Calculated properties

rev-vdW-DF2//r2SCAN+rVV10 run on (101) surface of α-cristobalite SiO2 with 4.9 F/nm², ligand transfer F* + ZrCl4 → Cl* + ZrFCl3, which hands Cl to a top Si atom (originally bonded to 3 O and 1 F), lateral cell area of 1.63 nm² (remark: not checked against measurements) finished: reactant adsorption energy before reaction (negative means binding) = -0.33 eV, E_rxn, isolated reactants to isolated products = 0.27 eV, reaction energy from the separated reactants to the adsorbed products, before desorption = -0.08 eV, energy of the desorbed gaseous product relative to its adsorbed state = 0.35 eV